Crystal, System, Method, Remark, "FM slab spin moment difference, coated minus uncoated [μB per molecule]"
clean Co(0001), "ordered monolayer of the carboxylic acid C9H18O2 (R-COOH → RCOO* + ½ H2, R = octyl), molecules packed at 3.81 per nm², 1 to a cell", r2SCAN+rVV10 on rev-vdW-DF2 geometries, not checked against measurements; uncertain by about 0.2 μB, 0.4